Compound & Space group & Theory & Volume [Å³ per atom] \\
\hline
Ca$_6$N$_3$IF$_2$ & P$\bar{3}$m1, trigonal & r2SCAN meta-GGA & 17.7 \\